{"formula": "amorphous ternary In-Mg-O oxide, In:Mg = 5:1 by atom count", "xc": "r2SCAN", "remark": "a learned potential made the glass; not checked against measurements", "fraction of Mg with CN = 4 [%]": 13, "fraction of Mg with CN = 5 [%]": 67, "fraction of Mg with CN = 6 [%]": 20}